DFT results

When the gas-phase insertion reaction of SiCl2 with Zn(CH3)2 giving Zn(SiCl2CH3)(CH3) is calculated with CCSD(T)//ωB97X-D3(BJ), the enthalpy change of the reaction at 298 K is -180.1 kJ/mol.
We ran r2SCAN on a Ga atom (with a share of the trapped electrons; neighbours O at 1.87, 1.95 and 2.02 Å; nearest metal Ga at 2.56 Å; 1.48 Å from the defect) at an O vacancy (charge 0; the missing O was bonded to 3 Ga; nearest metals Ga at 1.5 Å, Ga at 1.6 Å, Ga at 2.3 Å, In at 3.1 Å and Ga at 3.4 Å) in amorphous oxide of In and Ga in the atomic ratio 1:5 (remark: not checked against measurements; a learned potential made the glass; with the core hole its sign may differ) and found that its initial-state chemical shift of the Ga 1s binding energy from its mean in the defect-free film is 0.19 eV and its defect-induced initial-state shift in the Ga 1s binding energy of the same atom is 0.10 eV.
We ran RPBE on rescaled r2SCAN geometries on one additional O atom incorporated in an amorphous Ru70Ta30 matrix (in one cell, at the most stable site, with nearby atoms Ta 2.06, Ta 2.07, Ta 2.13, Ru 2.14, Ru 2.23 Å away, without zero-point energy) (remark: not checked against measurements; a learned potential made the glass) and found that its solution energy per atom at the most stable site relative to triplet O2 gas is -1.81 eV.
When SrHfO3 (perovskite, 8 f.u. cell, 4 Ba in place of Sr) (one quasi-random cell, stress-free, space group Pmm2, pseudocubic axes a ≤ b ≤ c, single domain at 0 K and fixed strain) is calculated with PBEsol (remark: not checked against measurements), the secant permittivity along a between ±1 MV/cm is 44.1, the field-induced polarization along a at 1 MV/cm is 3.82 μC cm⁻² and the volumetric energy density on charging to 1 MV cm⁻¹ along a is 1.90 J/cm³.